{"compound": "migration of Ge atoms along the symmetric Σ7 [1̄11] tilt grain boundary on the (321) plane in fcc Au", "method": "RPBE", "remark": "the same calculation in r2SCAN missed its lab check; may depend on the cell's width", "migration barrier of the Ge interstitial or interstitialcy (along [-111]) [eV]": 0.38, "migration barrier of the Ge interstitial or interstitialcy (along [1-45]) [eV]": 0.52}